rev-vdW-DF2 run on the reaction Zr(N(CH3)2)3(Cp)* → Zr(cyclo[CCHCHCHCH])(N(CH3)2)3* + H* on Al-terminated D023-ZrAl3(110) (remark: this method puts whole depositions too far uphill) finished: reaction energy (each species adsorbed separately) = -0.50 eV
DFT-r2SCAN run on silicon carbide in F-43m, in biaxial tension in (110), equal strains in the plane, free along its normal finished: strain normal to the plane (at 12% biaxial strain) = -1.5 %, strain normal to the plane (at 14% biaxial strain) = -1.5 %, strain normal to the plane (at 16% biaxial strain) = -1.5 %, strain normal to the plane (at 18% biaxial strain) = -1.5 %, strain normal to the plane (at 20% biaxial strain) = -1.5 %, strain normal to the plane (at 22% biaxial strain) = -1.4 %
DD-PBE0 on HSE06 geometries run on low quartz (silica), (Mg(Si)–S(O)) defect complex, charge -1, spin 1/2, about C1 symmetry, nucleus: S with 1 Si at 2.08 Å and 1 Mg at 2.53 Å, part of the defect and with the most spin (remark: the sign means little, as η is near 1) finished: quadrupole coupling eQVzz/h of ³³S = -40.1 MHz
r2SCAN+rVV10 run on Zr_S defect in a free-standing 2H-WS2 monolayer finished: most stable charge with Fermi level in mid gap = 0.00 e